Si(100)-(2×1):Br with one Br per dimer Si atom, one impact of a neutral 25 eV Kr atom, 0° incidence (along the normal), aimed 0.1 Å from the top Si atom, passing an Br 2.1 Å above the top at 0.77 Å and an Si at the top at 0.10 Å, slab temperature 0 K
functional: r2SCAN
remark: not checked against measurements; one trajectory, not a mean
residual energy change ΔE (relaxed slab and departed species at rest minus unperturbed slab and free projectile): 5.82 eV

[Au(CH3N5)(OH)2(H2O)]⁺ in aqueous solution, square planar, singlet, ligand bound by 1 ring N, protonated at ring N; ligand, in any protonation state: 5-aminotetrazolate
functional: B3LYP-D4/C-PCM with no outer waters
max. harmonic vib. freq.: 3754 1/cm

amorphous InGaZnO4 generated with a cooling rate of 3 K/ps, Zn atom (bonded to 5 O; 2.57 Å from the defect) at interstitial H (charge -1; as a hydroxyl; nearest metals Ga at 2.3 Å, Zn at 2.4 Å, Zn at 2.5 Å, Zn at 2.6 Å and In at 2.6 Å)
functional: LAK on r²SCAN geometries
remark: such values missed their lab check; a learned potential made the glass; it may ionize in a larger cell; metals trap two of the electrons, and in HSE06 such forms are almost never as stable as charge +1
⁶⁷Zn C_Q: -9.6 MHz

Cl-terminated Ge(111) (one Cl per surface Ge atom), recoil ejection of GeCl from the surface, GeCl recoiling as a unit along the outward normal, bound to the surface by 3 Ge–Ge bonds, its Ge initially 2.16 Å below the uppermost atom, 1.25 nm² supercell at 0 K
functional: r²SCAN molecular dynamics
remark: not checked against measurements
estimated final outward KE of escaped GeCl following a recoil of 5.81 eV: 0.02 eV
estimated final outward KE of escaped GeCl following a recoil of 6.13 eV: 0.37 eV
estimated final outward KE of escaped GeCl following a recoil of 6.958 eV: 1.26 eV